Computed values

PBE0-D3(BJ)//ωB97X-D3(BJ) predicts that the gas-phase dissociative ionization e⁻ + Co(acac)2 → Co(acac) + acac⁺ (rearranged) + 2 e⁻ (acac: acetylacetonato) (remark: not checked against measurements) has a thermochemical threshold energy at 0 K of 12.97 eV.

B2GP-PLYP-D3(BJ)//ωB97X-D3(BJ) gives dissociative electron ionisation of an isolated SbH molecule (products: Sb, H⁺, 2 e⁻) (remark: not checked against measurements) a thermochemical threshold energy at 0 K of 15.99 eV.

CCSD(T)//ωB97X-D3(BJ) predicts that ion-pair production in the gas phase (e + CoI(CO) → Co(CO)⁺ + I⁻ + e) (remark: not checked against measurements) has a thermochemical threshold energy at 0 K of 7.41 eV.

PBE0-D3(BJ)//ωB97X-D3(BJ) gives dissociative ionization of gaseous TeCl(NH$_2$) to TeCl⁺ + NH$_2$ + 2e⁻ by electron impact (remark: not checked against measurements) a thermochemical threshold energy at 0 K of 11.16 eV.

PBE0-D3(BJ)//ωB97X-D3(BJ) gives the gas-phase dissociative electron attachment e⁻ + ReBr3 → ReBr2 + Br⁻ (remark: not checked against measurements) a thermochemical threshold energy at 0 K of -0.48 eV.

PBE0-D3(BJ)//ωB97X-D3(BJ) gives the SiF$_2$⁻ + NH$_3$⁺ ion-pair channel of gas-phase SiF$_2$(NH$_3$) under electron impact (remark: not checked against measurements) a thermochemical threshold energy at 0 K of 10.29 eV.

ωB97M-V//ωB97X-D3(BJ) gives the gas-phase dissociative ionization e⁻ + HfO → Hf⁺ + O + 2 e⁻ (remark: not checked against measurements; includes a large, rough spin-orbit shift; spin-contaminated; an atom's spin-orbit lowering may be too small) a thermochemical threshold energy at 0 K of 14.66 eV.

CCSD(T)//ωB97X-D3(BJ) gives the gas-phase DEA reaction WHF$_2$ + e⁻ → WF$_2$⁻ + H (remark: not checked against measurements; a ground state's spin is unsure) a thermochemical threshold energy at 0 K of 1.44 eV.

PBE0-D3(BJ)//ωB97X-D3(BJ) gives the gas-phase dissociative electron attachment e⁻ + GaMe2(iPr) → GaMe2 + iPr⁻ (remark: not checked against measurements) a thermochemical threshold energy at 0 K of 3.07 eV.

r2SCAN-D4//ωB97X-D3(BJ) gives the gas-phase dissociative ionization e⁻ + FeCp(CO)2 → Fe(CO)2 + Cp⁺ + 2 e⁻ (remark: not checked against measurements) a thermochemical threshold energy at 0 K of 12.66 eV.

ωB97M-V//ωB97X-D3(BJ) gives the gas-phase dissociative ionization e⁻ + HfCl3(dmp) → HfCl2(dmp) + Cl⁺ + 2 e⁻ (dmp: 3-dimethylaminopropyl) (remark: not checked against measurements) a thermochemical threshold energy at 0 K of 18.37 eV.

PBE0-D3(BJ)//ωB97X-D3(BJ) gives the electron-induced loss of a singly charged hydrogen cation from gas-phase MgH$_2$ leaving neutral MgH and 2 free electrons (remark: not checked against measurements) a thermochemical threshold energy at 0 K of 16.42 eV.

ωB97M-V//ωB97X-D3(BJ) predicts that the gas-phase reaction e + Ga(OH)$_2$ → OH⁺ + Ga(OH) + 2e (remark: not checked against measurements) has a thermochemical threshold energy at 0 K of 15.03 eV.

PBE0-D3(BJ)//ωB97X-D3(BJ) gives the gas-phase dissociative ionization e⁻ + GeMe2F2 → GeMe2F + F⁺ + 2 e⁻ (remark: not checked against measurements) a thermochemical threshold energy at 0 K of 22.99 eV.

B2GP-PLYP-D3(BJ)//ωB97X-D3(BJ) predicts that the gas-phase DEA reaction CH$_3$CHF + e⁻ → CH$_3$CH⁻ + F (parent molecule: 1-fluoroethyl radical) (remark: not checked against measurements) has a thermochemical threshold energy at 0 K of 4.89 eV.

PBE0-D3(BJ)//ωB97X-D3(BJ) gives the gas-phase dissociative electron attachment e⁻ + SiMe2I → SiMeI⁻ + CH3 (remark: not checked against measurements) a thermochemical threshold energy at 0 K of 1.26 eV.

B2GP-PLYP-D3(BJ)//ωB97X-D3(BJ) gives the gas-phase dissociative ionization e⁻ + MoCl4(NEtMe) → MoCl3(NEtMe) + Cl⁺ + 2 e⁻ (remark: not checked against measurements) a thermochemical threshold energy at 0 K of 15.37 eV.

PBE0-D3(BJ)//ωB97X-D3(BJ) gives the gas-phase ion-pair formation e⁻ + Ni(CO)2(PH3) → Ni(CO)2⁻ + PH3⁺ + e⁻ (remark: not checked against measurements; the double hybrid and the other functionals disagree) a thermochemical threshold energy at 0 K of 10.23 eV.

PBE0-D3(BJ)//ωB97X-D3(BJ) predicts that the gas-phase dissociative ionization e⁻ + Hf(NMe2)(OMe) → Hf(NMe2)⁺ + OCH3 + 2 e⁻ (remark: not checked against measurements) has a thermochemical threshold energy at 0 K of 10.86 eV.

PBE0-D3(BJ)//ωB97X-D3(BJ) predicts that dissociative ionization of gaseous Ag(N$_2$) by electron impact yielding Ag⁺ + N$_2$ + 2 e⁻ (remark: not checked against measurements) has a thermochemical threshold energy at 0 K of 7.65 eV.

B2GP-PLYP-D3(BJ)//ωB97X-D3(BJ) gives the gas-phase dissociative ionization e⁻ + ReO2F3 → ReOF3⁺ + O + 2 e⁻ (remark: not checked against measurements) a thermochemical threshold energy at 0 K of 15.57 eV.

B2GP-PLYP-D3(BJ)//ωB97X-D3(BJ) predicts that the gas-phase ion-pair formation e⁻ + ReMe4 → ReMe3⁺ + CH3⁻ + e⁻ (remark: not checked against measurements) has a thermochemical threshold energy at 0 K of 9.26 eV.

ωB97M-V//ωB97X-D3(BJ) predicts that the gas-phase dissociative electron attachment e⁻ + TiHF3 → TiF3⁻ + H (remark: not checked against measurements) has a thermochemical threshold energy at 0 K of 1.25 eV.

PBE0-D3(BJ)//ωB97X-D3(BJ) predicts that the gas-phase reaction e + IrF(CO)$_3$ → CO⁺ + IrF(CO)$_2$ + 2e (remark: not checked against measurements) has a thermochemical threshold energy at 0 K of 15.46 eV.

B2GP-PLYP-D3(BJ)//ωB97X-D3(BJ) predicts that the gas-phase ion-pair formation e⁻ + W(vinyl)Cl5 → W(vinyl)Cl4⁺ + Cl⁻ + e⁻ (remark: not checked against measurements) has a thermochemical threshold energy at 0 K of 6.50 eV.

ωB97M-V//ωB97X-D3(BJ) gives the gas-phase dissociative ionization e⁻ + nBuOH → CH2CH2OH⁺ (rearranged) + C2H5 + 2 e⁻ (parent molecule: 1-butanol) a thermochemical threshold energy at 0 K of 10.02 eV.

B2GP-PLYP-D3(BJ)//ωB97X-D3(BJ) predicts that the gas-phase dissociative ionization e⁻ + TeO2(OH) → TeO(OH) + O⁺ + 2 e⁻ (remark: not checked against measurements) has a thermochemical threshold energy at 0 K of 16.05 eV.

r2SCAN-D4//ωB97X-D3(BJ) gives the electron-induced loss of a singly charged oxygen cation from gas-phase WO$_2$F$_2$ leaving neutral WOF$_2$ and 2 free electrons (remark: not checked against measurements) a thermochemical threshold energy at 0 K of 21.13 eV.

PBE0-D3(BJ)//ωB97X-D3(BJ) gives the gas-phase reaction e + InF$_3$(C$_2$H$_4$) → C$_2$H$_4$⁺ + InF$_3$ + 2e (remark: not checked against measurements) a thermochemical threshold energy at 0 K of 10.97 eV.

B2GP-PLYP-D3(BJ)//ωB97X-D3(BJ) gives the gas-phase dissociative electron attachment e⁻ + ZnMeI → ZnMe + I⁻ (remark: not checked against measurements) a thermochemical threshold energy at 0 K of 0.54 eV.

CCSD(T)//ωB97X-D3(BJ) predicts that ion-pair production in the gas phase (e + BF(NH$_2$)$_2$ → B(NH$_2$)$_2$⁺ + F⁻ + e) (remark: not checked against measurements) has a thermochemical threshold energy at 0 K of 9.71 eV.

B2GP-PLYP-D3(BJ)//ωB97X-D3(BJ) predicts that the gas-phase dissociative ionization e⁻ + MoO2(OEt) → MoO2⁺ + OEt + 2 e⁻ (remark: not checked against measurements; spin-contaminated; a structure keeps a stray imaginary mode) has a thermochemical threshold energy at 0 K of 13.18 eV.